Within r2SCAN+rVV10, Li2NiOF2 (I4/mmm) is found to have a magnetic moment per atom of 0.00 μB/atom.